HSE06 on r²SCAN geometries gives an In atom (bonded to 5 O at 2.04 to 2.25 Å) in amorphous indium gallium zinc oxide with an atomic ratio of In:Ga:Zn = 1:3:6 (sample 4, generated by quenching, no defect introduced) (remark: such values missed their lab check, which had only other elements; a learned potential made the glass) a quadrupole coupling C_Q of ¹¹⁵In of 257 MHz. r²SCAN predicts that an In atom (bonded to 6 O; 2.65 Å from the defect) at interstitial H (charge +1; as a hydroxyl; nearest metals Zn at 2.6 Å, In at 2.6 Å, In at 2.7 Å, Ga at 3.3 Å and Ga at 3.6 Å) in amorphous InGaZnO4 of low density (4.75 g/cm³) (remark: such values missed their lab check, which had only other elements; a learned potential made the glass; includes a lasting rearrangement of the glass) has a quadrupole coupling C_Q of ¹¹⁵In of -147 MHz and a field-gradient asymmetry η of 0.81. r²SCAN gives an In atom (neighbours O at 2.06, 2.13, 2.15, 2.17 and 2.20 Å; nearest metal In at 3.19 Å; 2.5 Å from the defect) at interstitial H (charge +1; as a hydroxyl; nearest metals In at 2.5 Å, In at 2.7 Å, Zn at 2.8 Å, In at 2.9 Å and In at 3.0 Å) in amorphous indium gallium zinc oxide with an atomic ratio of In:Ga:Zn = 5:1:3 (remark: such values missed their lab check, which had only other elements; a learned potential made the glass) a quadrupole coupling C_Q of ¹¹⁵In of 190 MHz and a field-gradient asymmetry η of 0.77. LAK on r²SCAN geometries predicts that an In atom (bonded to 5 O; 3.91 Å from the defect) at an O vacancy holding two H (charge +2; as one H on metal and a hydroxyl; the missing O was bonded to 3 In and 1 Zn; nearest metals Zn at 1.9 Å, In at 2.1 Å, In at 2.2 Å, In at 2.4 Å and In at 3.6 Å) in amorphous indium gallium zinc oxide with an atomic ratio of In:Ga:Zn = 4:1:1 (remark: such values missed their lab check, which had only other elements; a learned potential made the glass) has a quadrupole coupling C_Q of ¹¹⁵In of -148 MHz. r²SCAN gives an In atom (bonded to 6 O; 3.33 Å from the defect) at interstitial H (charge -1; as a hydroxyl; nearest metals Zn at 2.7 Å, In at 2.7 Å, In at 2.8 Å, Zn at 2.8 Å and In at 3.0 Å) in In-Zn-O in the amorphous phase (In:Zn at. ratio 1:1) (remark: such values missed their lab check, which had only other elements; a learned potential made the glass; it may ionize in a larger cell; metals trap two of the electrons, and in HSE06 such forms are almost never as stable as charge +1; includes a lasting rearrangement of the glass) a quadrupole coupling C_Q of ¹¹⁵In of 254 MHz and a field-gradient asymmetry η of 0.75. LAK on r²SCAN geometries predicts that an In atom (bonded to 6 O at 2.12 to 2.46 Å) in amorphous indium gallium zinc oxide with an atomic ratio of In:Ga:Zn = 2:2:1 (sample 4, generated by quenching, no defect introduced) (remark: such values missed their lab check, which had only other elements; a learned potential made the glass) has a quadrupole coupling C_Q of ¹¹⁵In of 204 MHz. LAK on r²SCAN geometries gives an In atom (bonded to 5 O at 2.09 to 2.35 Å) in amorphous indium gallium zinc oxide with an atomic ratio of In:Ga:Zn = 4:2:3 (sample 2, generated by quenching, no defect introduced) (remark: such values missed their lab check, which had only other elements; a learned potential made the glass) a quadrupole coupling C_Q of ¹¹⁵In of -174 MHz. HSE06 on r²SCAN geometries gives an In atom (bonded to 5 O; 3.79 Å from the defect) at interstitial H (charge +1; as a hydroxyl; nearest metals In at 2.5 Å, In at 2.6 Å, Zn at 2.7 Å, In at 2.8 Å and Zn at 2.8 Å) in amorphous indium gallium zinc oxide with an atomic ratio of In:Ga:Zn = 1:1:2 (remark: such values missed their lab check, which had only other elements; a learned potential made the glass) a quadrupole coupling C_Q of ¹¹⁵In of 108 MHz. r²SCAN predicts that an In atom (bonded to 4 O at 2.06 to 2.13 Å) in In-Ga-O in the amorphous phase (In:Ga at. ratio 3:1) (sample 1, generated by quenching, no defect introduced) (remark: such values missed their lab check, which had only other elements; a learned potential made the glass) has a quadrupole coupling C_Q of ¹¹⁵In of -185 MHz and a field-gradient asymmetry η of 0.73. r²SCAN gives an In atom (bonded to 6 O at 2.08 to 2.30 Å) in amorphous indium gallium zinc oxide with an atomic ratio of In:Ga:Zn = 3:1:1 (sample 3, generated by quenching, no defect introduced) (remark: such values missed their lab check, which had only other elements; a learned potential made the glass) a quadrupole coupling C_Q of ¹¹⁵In of -189 MHz and a field-gradient asymmetry η of 0.44. HSE06 on r²SCAN geometries predicts that an In atom (bonded to 6 O; 3.67 Å from the defect) at an O vacancy (charge 0; the missing O was bonded to 2 In and 2 Zn; nearest metals Zn at 1.5 Å, In at 1.9 Å, In at 2.4 Å, Zn at 2.6 Å and Zn at 3.0 Å) in In-Zn-O in the amorphous phase (In:Zn at. ratio 1:3) (remark: such values missed their lab check, which had only other elements; a learned potential made the glass; it may ionize in a larger cell; includes a lasting rearrangement of the glass) has a quadrupole coupling C_Q of ¹¹⁵In of 116 MHz. LAK on r²SCAN geometries predicts that an In atom (neighbours O at 2.09, 2.12, 2.15, 2.20 and 2.32 Å; nearest metal Zn at 2.86 Å; 3.5 Å from the defect) at interstitial H (charge +1; as a hydroxyl; nearest metals Zn at 2.3 Å, Zn at 2.5 Å, Zn at 2.5 Å, In at 2.6 Å and In at 2.7 Å) in amorphous In-Ga-Zn oxide (In:Ga:Zn = 3:1:2) (remark: such values missed their lab check, which had only other elements; a learned potential made the glass) has a quadrupole coupling C_Q of ¹¹⁵In of -167 MHz and a field-gradient asymmetry η of 0.20. HSE06 on r²SCAN geometries gives an In atom (with a share of the trapped electrons; neighbours O at 2.18, 2.19, 2.20 and 2.25 Å; nearest metal In at 3.04 Å; 2.29 Å from the defect) at interstitial H (charge -1; as a hydroxyl; nearest metals In at 2.3 Å, In at 2.6 Å, In at 2.7 Å, In at 2.8 Å and In at 3.0 Å) in a-In2O3 (remark: such values missed their lab check, which had only other elements; a learned potential made the glass; it may ionize in a larger cell; metals trap two of the electrons, and in HSE06 such forms are almost never as stable as charge +1; includes a lasting rearrangement of the glass) a quadrupole coupling C_Q of ¹¹⁵In of -119 MHz and a field-gradient asymmetry η of 0.57. HSE06 on r²SCAN geometries predicts that an In atom (with a share of the trapped electrons; neighbours O at 2.11, 2.19, 2.34 and 2.43 Å; H at 2.22 Å; nearest metal Ga at 2.60 Å; 2.13 Å from the defect) at an O vacancy holding one H (charge -1; as H on metal; the missing O was bonded to 1 In, 1 Ga and 1 Zn; nearest metals Ga at 1.7 Å, In at 2.1 Å, Zn at 2.5 Å, Ga at 2.9 Å and Ga at 3.1 Å) in amorphous indium gallium zinc oxide with an atomic ratio of In:Ga:Zn = 1:2:1 (remark: such values missed their lab check, which had only other elements; a learned potential made the glass; it may ionize in a larger cell; metals trap two of the electrons, and in HSE06 such forms are almost never as stable as charge +1) has a quadrupole coupling C_Q of ¹¹⁵In of -400 MHz and a field-gradient asymmetry η of 0.32. HSE06 on r²SCAN geometries gives an In atom (bonded to 5 O; 3.73 Å from the defect) at an O vacancy holding one H (charge -1; as H on metal; the missing O was bonded to 4 In; nearest metals In at 1.7 Å, In at 1.9 Å, In at 2.2 Å, In at 3.1 Å and In at 3.7 Å) in amorphous indium gallium zinc oxide with an atomic ratio of In:Ga:Zn = 10:1:1 (remark: such values missed their lab check, which had only other elements; a learned potential made the glass; it may ionize in a larger cell; metals trap two of the electrons, and in HSE06 such forms are almost never as stable as charge +1) a quadrupole coupling C_Q of ¹¹⁵In of -102 MHz. LAK on r²SCAN geometries gives an In atom (bonded to 6 O at 2.12 to 2.28 Å) (the higher in coupling of 2 such) in In-Ga-O in the amorphous phase (In:Ga at. ratio 2:1) (sample 1, generated by quenching, no defect introduced) (remark: such values missed their lab check, which had only other elements; a learned potential made the glass) a quadrupole coupling C_Q of ¹¹⁵In of 137 MHz. LAK on r²SCAN geometries gives an In atom (with a share of the trapped electrons; neighbours O at 2.12, 2.12 and 2.20 Å; nearest metal In at 2.79 Å; 2.3 Å from the defect) at an O vacancy holding one H (charge -1; as H on metal; the missing O was bonded to 2 In and 2 Zn; nearest metals Zn at 2.0 Å, Zn at 2.1 Å, In at 2.1 Å, In at 2.3 Å and In at 3.7 Å) in amorphous indium gallium zinc oxide with an atomic ratio of In:Ga:Zn = 5:1:6 (remark: such values missed their lab check, which had only other elements; a learned potential made the glass; metals trap two of the electrons, and in HSE06 such forms are almost never as stable as charge +1; includes a lasting rearrangement of the glass) a quadrupole coupling C_Q of ¹¹⁵In of -378 MHz and a field-gradient asymmetry η of 0.44. HSE06 on r²SCAN geometries gives an In atom (bonded to 6 O at 2.09 to 2.41 Å) in amorphous indium gallium zinc oxide with an atomic ratio of In:Ga:Zn = 2:1:1 (sample 3, generated by quenching, no defect introduced) (remark: such values missed their lab check, which had only other elements; a learned potential made the glass; the sign means little, as η is near 1) a quadrupole coupling C_Q of ¹¹⁵In of -197 MHz. r²SCAN predicts that an In atom (bonded to 6 O; 3.96 Å from the defect) at interstitial H (charge -1; as H on metal; nearest metals In at 1.9 Å, In at 2.0 Å, Ga at 2.8 Å, Ga at 3.0 Å and In at 3.5 Å) in amorphous indium gallium zinc oxide with an atomic ratio of In:Ga:Zn = 3:2:1 (remark: such values missed their lab check, which had only other elements; a learned potential made the glass; the structure isn't a minimum in HSE06; usually not the lowest form at this charge) has a quadrupole coupling C_Q of ¹¹⁵In of 218 MHz and a field-gradient asymmetry η of 0.82. LAK on r²SCAN geometries gives an In atom (bonded to 4 O; 3.20 Å from the defect) at an O vacancy holding one H (charge +1; as H on metal; the missing O was bonded to 3 In and 1 Ga; nearest metals Ga at 1.9 Å, In at 2.2 Å, In at 2.5 Å, In at 2.8 Å and In at 3.2 Å) in In-Ga-O in the amorphous phase (In:Ga at. ratio 1:1) (remark: such values missed their lab check, which had only other elements; a learned potential made the glass) a quadrupole coupling C_Q of ¹¹⁵In of 269 MHz. LAK on r²SCAN geometries predicts that an In atom (bonded to 5 O; to 6 O without the defect; 2.71 Å from the defect) at an O vacancy holding one H (charge -1; as H on metal; the missing O was bonded to 3 In; nearest metals In at 1.9 Å, In at 2.0 Å, In at 2.4 Å, In at 2.7 Å and Zn at 4.0 Å) in In-Zn-O in the amorphous phase (In:Zn at. ratio 5:1) (remark: such values missed their lab check, which had only other elements; a learned potential made the glass; the structure isn't a minimum in HSE06; it may ionize in a larger cell; metals trap two of the electrons, and in HSE06 such forms are almost never as stable as charge +1) has a quadrupole coupling C_Q of ¹¹⁵In of 230 MHz.